[HSE06 on r2SCAN geometries] In-Ga-O in the amorphous phase (In:Ga at. ratio 3:1), O atom (bonded to 4 In; 3.02 Å from the defect) at an O vacancy (charge +2; the missing O was bonded to 4 In; nearest metals In at 2.1 Å, In at 2.2 Å, In at 2.4 Å, In at 2.6 Å and In at 3.5 Å) (remark: such values missed their lab check; a learned potential made the glass; the structure isn't a minimum in HSE06): nuclear quadrupole coupling constant C_Q of ¹⁷O = -1.92 MHz
[LAK on r2SCAN geometries] amorphous indium gallium zinc oxide with an atomic ratio of In:Ga:Zn = 1:4:1, O atom (bonded to 1 In and 2 Ga at 1.88 to 2.17 Å), defect-free quenched configuration #7 (remark: such values missed their lab check; a learned potential made the glass): nuclear quadrupole coupling constant C_Q of ¹⁷O = 5.02 MHz
[r2SCAN with semicore states] amorphous In-Ga-Zn oxide (In:Ga:Zn = 4:1:1), O atom (bonded to 3 In at 2.04 to 2.13 Å), defect-free, quenched sample 7 (remark: such values missed their lab check; a learned potential made the glass): nuclear quadrupole coupling constant C_Q of ¹⁷O = 4.99 MHz
[r2SCAN] amorphous indium gallium zinc oxide with an atomic ratio of In:Ga:Zn = 5:1:6, O atom (neighbours Zn at 1.95 Å (which has 4 O), Zn at 1.97 Å (4 O), Zn at 1.97 Å (4 O), Zn at 2.13 Å (4 O); 2.77 Å from the defect) at interstitial H (charge -1; as H on metal; nearest metals Zn at 1.7 Å, Zn at 1.8 Å, Zn at 2.9 Å, Zn at 2.9 Å and In at 3.1 Å) (remark: such values missed their lab check; a learned potential made the glass; usually not the lowest form at this charge; the sign means little, as η is near 1): nuclear quadrupole coupling constant C_Q of ¹⁷O = -2.67 MHz, asymmetry ηQ of the quadrupole coupling tensor = 0.91
[r2SCAN] Ga-Zn-O in the amorphous phase (Ga:Zn at. ratio 5:1), O atom (bonded to 2 Ga and 1 Zn; 2.37 Å from the defect) at interstitial H (charge -1; as H on metal; nearest metals Zn at 1.7 Å, Ga at 1.7 Å, Zn at 2.5 Å, Ga at 2.9 Å and Ga at 3.1 Å) (remark: such values missed their lab check; a learned potential made the glass; usually not the lowest form at this charge): nuclear quadrupole coupling constant C_Q of ¹⁷O = 5.80 MHz, asymmetry ηQ of the quadrupole coupling tensor = 0.36
[HSE06 on r2SCAN geometries] non-crystalline Ga2O3, O atom (bonded to 3 Ga; 2.86 Å from the defect) at an O vacancy holding one H (charge -1; as H on metal; the missing O was bonded to 3 Ga; nearest metals Ga at 1.4 Å, Ga at 1.5 Å, Ga at 2.6 Å, Ga at 2.8 Å and Ga at 3.4 Å) (remark: such values missed their lab check; a learned potential made the glass; the structure isn't a minimum in HSE06; metals trap two of the electrons): nuclear quadrupole coupling constant C_Q of ¹⁷O = 4.41 MHz
[r2SCAN] amorphous indium gallium zinc oxide with an atomic ratio of In:Ga:Zn = 1:2:1, O atom (bonded to 1 In, 2 Ga and 1 Zn; 3.58 Å from the defect) at interstitial H (charge -1; as H on metal; nearest metals Ga at 1.6 Å, In at 2.1 Å, Zn at 2.9 Å, Zn at 3.4 Å and Zn at 3.4 Å) (remark: such values missed their lab check; a learned potential made the glass; usually not the lowest form at this charge; includes a lasting rearrangement of the glass): nuclear quadrupole coupling constant C_Q of ¹⁷O = 4.03 MHz, asymmetry ηQ of the quadrupole coupling tensor = 0.61
[r2SCAN] In-Ga-O in the amorphous phase (In:Ga at. ratio 1:2), O atom (bonded to 3 Ga; 3.14 Å from the defect) at an O vacancy holding one H (charge -1; as H on metal; the missing O was bonded to 2 In and 2 Ga; nearest metals In at 1.8 Å, Ga at 2.0 Å, In at 2.1 Å, Ga at 2.5 Å and Ga at 3.7 Å) (remark: such values missed their lab check; a learned potential made the glass; metals trap two of the electrons, and in HSE06 such forms are almost never as stable as charge +1): nuclear quadrupole coupling constant C_Q of ¹⁷O = 6.44 MHz, asymmetry ηQ of the quadrupole coupling tensor = 0.08
[r2SCAN with semicore states] amorphous indium gallium zinc oxide with an atomic ratio of In:Ga:Zn = 3:2:1, O atom (bonded to 1 In, 1 Ga and 2 Zn at 1.90 to 2.18 Å), defect-free quenched configuration #7 (remark: such values missed their lab check; a learned potential made the glass): nuclear quadrupole coupling constant C_Q of ¹⁷O = 1.58 MHz
[HSE06 on r2SCAN geometries] In-Zn-O in the amorphous phase (In:Zn at. ratio 2:1), O atom (bonded to 4 In; 2.98 Å from the defect) at interstitial H (charge +1; as a hydroxyl; nearest metals In at 2.6 Å, In at 2.7 Å, In at 2.8 Å, In at 2.9 Å and In at 3.0 Å) (remark: such values missed their lab check; a learned potential made the glass): nuclear quadrupole coupling constant C_Q of ¹⁷O = -1.30 MHz
[r2SCAN] amorphous In-Zn oxide (In:Zn = 1:3), O atom (bonded to 1 In and 3 Zn; 3.54 Å from the defect) at interstitial H (charge -1; as H on metal; nearest metals Zn at 1.6 Å, Zn at 1.7 Å, Zn at 2.8 Å, Zn at 3.1 Å and Zn at 3.2 Å) (remark: such values missed their lab check; a learned potential made the glass; usually not the lowest form at this charge; includes a lasting rearrangement of the glass): nuclear quadrupole coupling constant C_Q of ¹⁷O = 2.58 MHz, asymmetry ηQ of the quadrupole coupling tensor = 0.70
[HSE06 on r2SCAN geometries] amorphous In-Zn oxide (In:Zn = 1:5), O atom (bonded to 4 Zn; 3.76 Å from the defect) at interstitial H (charge +1; as a hydroxyl; nearest metals Zn at 2.3 Å, Zn at 2.4 Å, Zn at 2.6 Å, Zn at 2.7 Å and Zn at 2.8 Å) (remark: such values missed their lab check; a learned potential made the glass; includes a lasting rearrangement of the glass): nuclear quadrupole coupling constant C_Q of ¹⁷O = -2.17 MHz
[HSE06 on r2SCAN geometries] amorphous In-Ga-Zn oxide (In:Ga:Zn = 1:3:6), O atom (bonded to 1 Ga and 3 Zn; 2.70 Å from the defect) at an O vacancy holding one H (charge +1; as H on metal; the missing O was bonded to 1 Ga and 3 Zn; nearest metals Ga at 1.7 Å, Zn at 2.0 Å, Zn at 2.1 Å, Zn at 2.6 Å and Zn at 3.4 Å) (remark: such values missed their lab check; a learned potential made the glass; the sign means little, as η is near 1): nuclear quadrupole coupling constant C_Q of ¹⁷O = -2.37 MHz
[LAK on r2SCAN geometries] In-Ga-O in the amorphous phase (In:Ga at. ratio 2:1), O atom (bonded to 3 In and 1 Ga at 1.93 to 2.49 Å), defect-free quenched configuration #4 (remark: such values missed their lab check; a learned potential made the glass; the sign means little, as η is near 1): nuclear quadrupole coupling constant C_Q of ¹⁷O = -3.55 MHz
[LAK on r2SCAN geometries] InGaZnO4 quenched into the amorphous state at 3 K ps⁻¹, O atom (bonded to 1 In and 3 Zn at 1.96 to 2.21 Å), defect-free quenched configuration #6 (remark: such values missed their lab check; a learned potential made the glass): nuclear quadrupole coupling constant C_Q of ¹⁷O = 3.30 MHz
[LAK on r2SCAN geometries] In-Zn-O in the amorphous phase (In:Zn at. ratio 5:1), O atom (bonded to 4 In at 2.15 to 2.23 Å), defect-free quenched configuration #3 (remark: such values missed their lab check; a learned potential made the glass): nuclear quadrupole coupling constant C_Q of ¹⁷O = -2.60 MHz
[HSE06 on r2SCAN geometries] amorphous indium gallium zinc oxide with an atomic ratio of In:Ga:Zn = 3:1:1, O atom (bonded to 2 In and 1 Ga; 4.00 Å from the defect) at an O vacancy holding one H (charge +1; as H on metal; the missing O was bonded to 3 In; nearest metals In at 2.0 Å, In at 2.1 Å, In at 2.3 Å, Zn at 2.8 Å and Ga at 3.3 Å) (remark: such values missed their lab check; a learned potential made the glass; includes a lasting rearrangement of the glass): nuclear quadrupole coupling constant C_Q of ¹⁷O = 5.48 MHz
[r2SCAN] Ga-Zn-O in the amorphous phase (Ga:Zn at. ratio 1:2), O atom (bonded to 2 Ga and 2 Zn; 2.83 Å from the defect) at interstitial H (charge +1; as a hydroxyl; nearest metals Ga at 2.2 Å, Ga at 2.4 Å, Zn at 2.5 Å, Zn at 2.7 Å and Zn at 2.9 Å) (remark: such values missed their lab check; a learned potential made the glass): nuclear quadrupole coupling constant C_Q of ¹⁷O = 2.24 MHz, asymmetry ηQ of the quadrupole coupling tensor = 0.63
[LAK on r2SCAN geometries] amorphous Ga-Zn oxide (Ga:Zn = 1:5), O atom (bonded to 4 Zn at 1.93 to 1.97 Å), defect-free, quenched sample 7 (remark: such values missed their lab check; a learned potential made the glass): nuclear quadrupole coupling constant C_Q of ¹⁷O = 1.04 MHz
[LAK on r2SCAN geometries] non-crystalline In2O3, O atom (bonded to 4 In; 3.67 Å from the defect) at interstitial H (charge -1; as H on metal; nearest metals In at 1.9 Å, In at 2.0 Å, In at 2.8 Å, In at 3.3 Å and In at 3.6 Å) (remark: such values missed their lab check; a learned potential made the glass; usually not the lowest form at this charge; the sign means little, as η is near 1): nuclear quadrupole coupling constant C_Q of ¹⁷O = 1.16 MHz
[LAK on r2SCAN geometries] amorphous In-Ga-Zn oxide (In:Ga:Zn = 2:1:3), O atom (bonded to 2 In and 2 Zn; 3.05 Å from the defect) at an O vacancy holding one H (charge +1; as H on metal; the missing O was bonded to 4 In; nearest metals In at 2.1 Å, In at 2.2 Å, In at 2.4 Å, In at 2.7 Å and Zn at 3.0 Å) (remark: such values missed their lab check; a learned potential made the glass; the sign means little, as η is near 1): nuclear quadrupole coupling constant C_Q of ¹⁷O = 2.40 MHz
[r2SCAN with semicore states] amorphous indium gallium zinc oxide with an atomic ratio of In:Ga:Zn = 2:1:2, O atom (bonded to 1 In and 3 Zn at 1.96 to 2.16 Å), defect-free quenched configuration #6 (remark: such values missed their lab check; a learned potential made the glass): nuclear quadrupole coupling constant C_Q of ¹⁷O = 3.27 MHz
[r2SCAN with semicore states] amorphous Ga-Zn oxide (Ga:Zn = 2:1), O atom (bonded to 2 Ga and 1 Zn at 1.81 to 1.95 Å) (the higher in coupling of 2 such), defect-free, quenched sample 7 (remark: such values missed their lab check; a learned potential made the glass): nuclear quadrupole coupling constant C_Q of ¹⁷O = 5.53 MHz
[HSE06 on r2SCAN geometries] In-Ga-O in the amorphous phase (In:Ga at. ratio 1:5), O atom (bonded to 3 Ga; 2.73 Å from the defect) at an O vacancy holding two H (charge +2; as one H on metal and a hydroxyl; the missing O was bonded to 1 In and 2 Ga; nearest metals Ga at 1.8 Å, Ga at 1.9 Å, In at 2.3 Å, Ga at 3.1 Å and Ga at 3.3 Å) (remark: such values missed their lab check; a learned potential made the glass): nuclear quadrupole coupling constant C_Q of ¹⁷O = 4.67 MHz